{"compound": "Cu", "space_group": "Fm-3m", "system": "Mg_Cu-N_i pair, 108-site cell, d_pair = 4.05 Å, 1 host neighbor in common, CN(N–Cu) = 6", "method": "DFT-r2SCAN", "minimum N-Cu distance [Å]": 1.91}
{"compound": "surface reaction CH4_ads → CH3_ads + H_ads on Ir(111) with 5.8 × 10¹⁴ cm⁻² of preadsorbed I", "system": "periodic surface cell of 1.03 square nanometres", "method": "r2SCAN+rVV10//rev-vdW-DF2", "remark": "not checked against measurements", "ΔEr (each adsorbed species calculated separately) [eV]": -0.07}
{"compound": "α-cristobalite SiO2(101) with 4.9 F per nm²", "system": "ligand transfer F* + AlCl3 → Cl* + AlFCl2, which hands Cl to a top Si atom (originally bonded to 3 O and 1 F), 1.63 nm² cell", "method": "ωB97M-V//r2SCAN+rVV10 with a CCSD(T) cluster correction", "remark": "r2SCAN+rVV10 missed its lab check on barriers; a higher saddle may lie on the way", "Ea from the adsorbed state [eV]": 1.00, "transition-state energy vs. reactants at infinite separation [eV]": 0.33, "transition-state energy relative to the adsorbed products [eV]": 0.81, "overall barrier including desorption (largest rise from any state to a later one) [eV]": 1.00}
{"compound": "MoCl3_ads on molybdenum (110)", "method": "rev-vdW-DF2", "remark": "some starts fell apart, so it may be short-lived", "ΔE_ZPE,ads [eV]": 0.03, "total net Bader charge summed over the adsorbate atoms [e]": -0.98, "adsorption-induced work function change at a coverage of one adsorbate per 1.12 nm² [eV]": 0.47, "ω_max of the adsorbate (harmonic) [cm^-1]": 346}
{"compound": "InP", "system": "Si_i, μi = μi(pure element) for every species", "method": "DFT-HSE06", "remark": "a lower state may be missing; not checked against measurements", "defect formation energy at mid-gap [eV]": 2.94, "defect charge state q (EF at midgap) [e]": 2, "charge-state +2 formation energy (EF at the VB maximum) [eV]": 1.52}
{"compound": "zinc-blende SiGe", "system": "v_Si, ordered phase of the alloy, minimum-energy defect configuration at each q", "method": "DFT-HSE06", "remark": "a charge isn't stable at this strain; not checked against measurements", "strain-induced shift in formation energy for the lowest-energy defect orientation, uniaxial stress along [110], -1% strain, q = +1, EF = E_VBM [meV]": 20}
{"compound": "PH3 adsorbed on W(110), with half a layer of O in threefold hollows (2×1)", "system": "coverage 0.88 per nm², intact", "method": "rev-vdW-DF2", "remark": "not checked against measurements; at best metastable, as a reacted form is lower in r2SCAN+rVV10", "energy of adsorption, negative when adsorption is favorable [eV]": -1.11}
{"compound": "ZrF4(-111) in the β phase", "system": "reaction Zr* + 4 F* + CH4(g) → Zr vacancy + ZrF3(CH3)(g) + HF(g) at a top Zr atom (originally bonded to 6 F), in-plane supercell area: 1.80 nm2", "method": "ωB97M-V//r2SCAN+rVV10", "remark": "r2SCAN+rVV10 missed its lab check on which materials etch", "overall reaction energy per atom removed [eV]": 5.07}
{"compound": "bulk AlF3", "space_group": "R-3c", "system": "etch reaction AlF3(s) + 2 NMe3(g) → AlF3(NMe3)2(g)", "method": "RPBE//r2SCAN+rVV10", "remark": "only r2SCAN+rVV10 has a lab check's verdict", "overall reaction energy per atom removed [eV]": -0.07}
{"compound": "electron-induced heterolytic cleavage GaCl3(AsH3) → GaCl2(AsH3)⁺ + Cl⁻ in the gas phase", "method": "PBE0-D3(BJ)//ωB97X-D3(BJ)", "remark": "not checked against measurements", "thermochemical onset at 0 K [eV]": 7.50}
{"compound": "gaseous AsH2(OSiMe3)", "system": "name: (trimethylsiloxy)arsine", "method": "binary-encounter-Bethe (BEB) theory on Hartree-Fock orbitals with an ωB97M-V threshold", "remark": "not checked against measurements", "total electron ionization cross section at 70 eV [Å²]": 17.2, "total electron ionization cross section at 100 eV [Å²]": 16.6, "total electron ionization cross section at 200 eV [Å²]": 13.0, "total electron ionization cross section at 500 eV [Å²]": 7.55, "total electron ionization cross section at 1000 eV [Å²]": 4.55}
{"compound": "surface dissociation step Al(CH3)Cl* + * → Al(CH3)* + Cl* on Al/Co-terminated CoAl(110)", "method": "RPBE//rev-vdW-DF2", "remark": "this method puts whole depositions too far uphill", "ΔEr (each adsorbed species calculated separately) [eV]": -0.20}
{"compound": "otherwise H-terminated Si(110)", "system": "band of the bend of SiH bonded to Ge and two Si (2 modes per cell) at the reacting site after the step Si2H6(g) → Si2H5* + H* (at two bonded surface atoms (bare Ge and bare Ge)), slab model with a cell area of 1.3 nm²", "method": "DFT-PBEsol", "remark": "not checked against measurements; the product may have lower forms; rough, from few k-points", "IR intensity per cell summed over both in-plane directions [km/mol]": 540}
{"compound": "HfSiO4", "space_group": "I41/amd", "system": "N on O's site next to a vacancy of O, charge +2, spin 1/2, about Cs symmetry, nucleus: Si with 3 O at 1.63 Å and 1 N at 1.77 Å, 1.77 Å from the atom with the most spin", "method": "DFT-HSE06", "net unpaired spin inside the atomic Voronoi polyhedron [electrons]": 0.013, "s-projected spin magnetization within the atom's PAW sphere [electrons]": -0.004, "PAW-sphere p spin population of the atom [electrons]": -0.004, "d-projected spin magnetization within the atom's PAW sphere [electrons]": 0.007}
{"compound": "isolated neutral Se–Mo atom pair", "system": "lowest electronic state obtained, classical binary collision, repulsive part of the potential only, molybdenum on selenium at rest, incident energy in the lab frame", "method": "scalar-relativistic r2SCAN", "remark": "not checked against measurements", "stopping cross section due to elastic nuclear collisions at 222 eV [eV Å²]": 505, "stopping cross section due to elastic nuclear collisions at 665 eV [eV Å²]": 948, "stopping cross section due to elastic nuclear collisions at 2215 eV [eV Å²]": 1680, "stopping cross section due to elastic nuclear collisions at 6645 eV [eV Å²]": 2680}
{"compound": "fully strained (unrelaxed in-plane) epitaxial Co layer on V(110)", "system": "film thickness of 2 monolayers", "method": "r2SCAN+rVV10", "remark": "the slab's magnetism may be an artefact", "electronic work function (EWF) [eV]": 4.50, "nearest-neighbor distance from the first layer to substrate V [Å]": 2.49, "Bader charge per atom in the first layer [e]": -0.32, "absolute value of the Hirshfeld-projected spin moment per atom, top layer [μB]": 1.96, "εd − EF (top layer) [eV]": -1.68}